Simulation summary

Task: estimate the AM05 result for Ba1 Mo1 Ni1 O6 Sr1 [#216].
Answer: magnetization M 0.20 μ_B/atom

Task: estimate the PET-OMat-S (machine-learned potential) result for a neutral tellurium vacancy in Pd7 Te1 [#225] (32-atom host supercell, Te-rich regime).
Answer: defect formation enthalpy ΔHf 2.18 eV

Task: estimate the HSE12s result for a Ga2 Mn1 Pd1(110) slab [#123] (7.9 Å thin film).
Answer: theoretical band-gap energy 0.00 eV

Task: estimate the DFT-r2SCAN result for cadmium substituting for calcium in Ag1 Au2 Ca2 In3 Y1 [#8] (1 out of 6).
Answer: energy of substitution 1.57 eV

Q: What does MACE-MPA-0 (machine-learned potential) give for Co2 Fe6 Mn6 Ni1 [#8]?
A: The formation energy from the elements is 0.07 eV atom⁻¹.

Q: What does DFT-HSE06 give for an orthorhombic calcium zirconate(001) slab [#62] (5.6 Å thin film)?
A: The ionization energy is 6.54 eV.

Task: estimate the HSE06+D3(BJ) result for a neutral Ta interstitial in HfTaSSe3 [P3m1] (24-atom cell, from the pure elements) (remark: doubtful: it includes the strain energy of another functional's geometry).
Answer: defect formation enthalpy ΔHf -0.10 eV

Q: What does HISS give for an ultrathin sheet of titanium monofluoride [#166] (4-layer)?
A: The theoretical band-gap energy is 0.00 eV.

Task: estimate the DFT (LDA) result for a neutral indium vacancy (site 2 of 2) in Ga2 In2 S3 Se1 [#160] (32 atoms per supercell) (remark: doubtful).
Answer: total spin moment ms of the cell 0.000 μB and highest spin magnetic moment among all atomic sites 0.000 μB

Q: What does r²SCAN+D3(BJ) give for tellurium substituting for selenium in Ag2 Bi2 O2 S1 Se1 [#99] (1 out of 4)?
A: The energy of substitution is 0.50 eV.

Task: estimate the DFT-r2SCAN result for a Pd1 Si2 Y3 Zn3(10-10) slab [#189] (5.9 Å thin film).
Answer: D(E) averaged from about 0.2 eV below to about 0.2 eV above EF 0.528 states/eV per atom

Task: estimate the optB88-vdW result for a barium hexafluorosilicate(001) slab [#225] (12.8 Å thin film).
Answer: γ_surf 0.34 J/m^2

Task: estimate the mBEEF result for nickel substituting for copper in Ba1 Cu2 O2 [#141] (1 out of 12).
Answer: total spin moment ms of the cell 1 μB and highest spin magnetic moment among all atomic sites 0.909 μB

Task: estimate the SevenNet-0+D3(BJ) (machine-learned potential) result for Al1 Cs1 H6 K1 Li1 [#216].
Answer: ΘD (elastic) 331.4 K

Task: estimate the r²SCAN+D3(BJ) result for an AuCu3-type YbSn3(111) slab (10.7 Å thin film).
Answer: workfunction 3.84 eV

Q: What does DFT-PBEsol give for Al2 As1 Ga2 In2 P3 Sb2 [#1]?
A: The volume per atom is 25.0 A^3/atom.